Computed values

When Y2GeMoO8 [I-4, No. 82] is calculated with DFT-r2SCAN (remark: has imaginary modes), the most imaginary phonon frequency is -44 cm-1, the highest phonon frequency is 885 cm-1 and the highest longitudinal phonon frequency at gamma is 885 cm-1.

We ran r²SCAN+U on Sr2NiTeO6 [Fm-3m, No. 225] (remark: has imaginary modes) and found that its most imaginary phonon frequency is -132 cm-1 and its highest phonon frequency is 795 cm-1.

We ran DFT-r2SCAN on Y2Ti2O7 [Cmc2_1, No. 36] (remark: has imaginary modes) and found that its most imaginary phonon frequency is -90 cm-1, its highest phonon frequency is 897 cm-1 and its highest longitudinal phonon frequency at gamma is 897 cm-1.

When MnSeF [P3m1, No. 156] is calculated with r²SCAN+rVV10 (remark: has imaginary modes), the most imaginary phonon frequency is -18 cm-1 and the highest phonon frequency is 319 cm-1.

We ran DFT-r2SCAN on BaSr3Ti4O12 [I4mm, No. 107] (remark: has imaginary modes) and found that its most imaginary phonon frequency is -67 cm-1 and its highest phonon frequency is 822 cm-1.

We ran r²SCAN+rVV10 on Zn3In2S6 [P3m1, No. 156] (remark: has imaginary modes) and found that its most imaginary phonon frequency is -16 cm-1, its highest phonon frequency is 404 cm-1 and its highest longitudinal phonon frequency at gamma is 404 cm-1.

When Ag3AsSe3 [R3c, No. 161] is calculated with DFT-r2SCAN (remark: has imaginary modes), the most imaginary phonon frequency is -15 cm-1 and the highest phonon frequency is 248 cm-1.

When BaInMoF6 [P-3, No. 147] is calculated with r²SCAN+U (remark: has imaginary modes), the most imaginary phonon frequency is -28 cm-1, the highest phonon frequency is 501 cm-1 and the highest longitudinal phonon frequency at gamma is 501 cm-1.

We ran DFT-r2SCAN on BaNb2F11 [Ibam, No. 72] (remark: has imaginary modes) and found that its most imaginary phonon frequency is -58 cm-1.

We ran DFT-r2SCAN on rhombohedral BaCN2 (remark: has imaginary modes) and found that its most imaginary phonon frequency is -33 cm-1, its highest phonon frequency is 2090 cm-1 and its highest longitudinal phonon frequency at gamma is 2090 cm-1.

When Cd(H2PO2)2 [C2/c] is calculated with r²SCAN+rVV10 (remark: has imaginary modes), the most imaginary phonon frequency is -20 cm-1 and the highest phonon frequency is 2442 cm-1.

When CaCu2SiS4 [I-42m, No. 121] is calculated with DFT-r2SCAN (remark: has imaginary modes), the most imaginary phonon frequency is -52 cm-1, the highest phonon frequency is 552 cm-1 and the highest longitudinal phonon frequency at gamma is 550 cm-1.

We ran DFT-r2SCAN on Sn5(PO4)6 [R-3, No. 148] (remark: has imaginary modes) and found that its most imaginary phonon frequency is -42 cm-1, its highest phonon frequency is 1251 cm-1 and its highest longitudinal phonon frequency at gamma is 1250 cm-1.

We ran DFT-r2SCAN on Mg2(O2)F5 [Cmmm, No. 65] (remark: has imaginary modes) and found that its most imaginary phonon frequency is -64 cm-1 and its highest phonon frequency is 1792 cm-1.

When CaYAlO4 [I4mm] is calculated with DFT-r2SCAN (remark: has imaginary modes), the most imaginary phonon frequency is -97 cm-1, the highest phonon frequency is 873 cm-1 and the highest longitudinal phonon frequency at gamma is 867 cm-1.

We ran DFT-r2SCAN on Ba3GeO5 [R3m] (remark: has imaginary modes) and found that its most imaginary phonon frequency is -36 cm-1, its highest phonon frequency is 748 cm-1 and its highest longitudinal phonon frequency at gamma is 748 cm-1.

When 6H-perovskite Ba3CeRu2O9 is calculated with DFT-r2SCAN (remark: has imaginary modes), the most imaginary phonon frequency is -507 cm-1.

We ran r²SCAN+rVV10 on FeS6F2 [P-1, No. 2] (remark: has imaginary modes) and found that its most imaginary phonon frequency is -91 cm-1, its highest phonon frequency is 543 cm-1 and its highest longitudinal phonon frequency at gamma is 543 cm-1.

We ran DFT-r2SCAN on Bi2O3 [P4_2/nmc, No. 137] (remark: has imaginary modes) and found that its most imaginary phonon frequency is -36 cm-1, its highest phonon frequency is 675 cm-1 and its highest longitudinal phonon frequency at gamma is 658 cm-1.

When Sr2ZnTiS5 [Cmc2_1, No. 36] is calculated with DFT-r2SCAN (remark: has imaginary modes), the most imaginary phonon frequency is -140 cm-1, the highest phonon frequency is 385 cm-1 and the highest longitudinal phonon frequency at gamma is 383 cm-1.

When BaPdF6 [R-3, No. 148] is calculated with DFT-r2SCAN (remark: has imaginary modes), the most imaginary phonon frequency is -50 cm-1, the highest phonon frequency is 654 cm-1 and the highest longitudinal phonon frequency at gamma is 652 cm-1.

When Zn4In2O7 [P63/mmc] is calculated with DFT-r2SCAN (remark: has imaginary modes), the most imaginary phonon frequency is -89 cm-1, the highest phonon frequency is 783 cm-1 and the highest longitudinal phonon frequency at gamma is 759 cm-1.

We ran r²SCAN+U on Ba3Mn2RuO9 [R3m, No. 160] (remark: has imaginary modes) and found that its most imaginary phonon frequency is -362 cm-1, its highest phonon frequency is 733 cm-1 and its highest longitudinal phonon frequency at gamma is 733 cm-1.

We ran r²SCAN+rVV10 on CaLaCuSe3 [Cmcm, No. 63] (remark: has imaginary modes) and found that its most imaginary phonon frequency is -20 cm-1, its highest phonon frequency is 233 cm-1 and its highest longitudinal phonon frequency at gamma is 233 cm-1.